Computed values

compound, system, functional, remark, minimum C-Mo distance between adsorbate C and surface Mo [Å]
"C2H4 on unpassivated, bare Mo(110)", "molecular adsorbate, areal density 0.89 nm⁻²", rev-vdW-DF2, "at best metastable, as a reacted form is lower in r2SCAN+rVV10", 2.19